spinel CdIn2O4 [Fd-3m, No. 227] by DFT-r2SCAN → crystal density 6.93 g cm⁻³, energy relative to competing phases -17 meV atom⁻¹, crystal binding energy relative to isolated atoms 4.14 eV/atom; vs lab value: density = 6.92 g/cm³ (spinel, powder)
Cu2ZnSnTe2Se2 [P1, No. 1] by r²SCAN+rVV10 → bulk modulus B0 60 GPa
Cu2MgSnTe4 [I-4] by r²SCAN+rVV10 → formation energy per atom -0.35 eV/atom
VMo2O6 [P4_2/mnm, No. 136] by r²SCAN+U → cell volume per atom 11.0 Å^3/atom